Simulation summary

the intermediate in the aqueous cleavage of the In-P bond of In(OH)2(H2O)-PH2 (a cluster model of InP) by water, no further explicit waters, etchant at 1 mol/L, hydrolysis; at this point: with the bond whole and no new group other than water on the metal by B3LYP-D4/C-PCM → r(In–P_leaving) 2.762 Å